Calculated properties

## Ag4PdSn in C2
AM05 results
remark: doubtful: it includes the strain energy of another functional's geometry
alloy formation enthalpy from the R32 parent compounds Pd5Sn and Ag5Sn: -15.02 meV per atom